Calculated properties

compound  symmetry  case  theory  result
C  Fd-3m, #227  Y<sub>C</sub> defect, charge 0, spin 1/2, about Cs symmetry, nucleus: C with 4 C at 1.51 to 1.54 Å, 3.6 Å from the atom with the most spin, mean of 2 alike  HSE06 hybrid DFT  isotropic HFCC for ¹³C 7.66 MHz; dipolar ¹³C hyperfine coupling constant T (A∥ = a<sub>iso</sub> + 2T) 1.20 MHz; spin-up minus spin-down electron count in the atom's Voronoi cell 0.009 electrons; s-projected spin magnetization within the atom's PAW sphere 0.001 electrons; p-projected spin magnetization within the atom's PAW sphere 0.005 electrons
3C-SiC  F-43m, #216  Cr<sub>Si</sub> defect, 3C polytype, charge +1, spin 1/2, about D2d symmetry, nucleus: C with 4 Si at 1.88 to 1.89 Å, 3.62 Å from the atom with the most spin, mean of 4 alike  DD-PBE0 on HSE06 geometries  isotropic HFCC for ¹³C -1.02 MHz; dipolar ¹³C hyperfine coupling constant T (A∥ = a<sub>iso</sub> + 2T) 0.04 MHz; spin-up minus spin-down electron count in the atom's Voronoi cell -0.004 electrons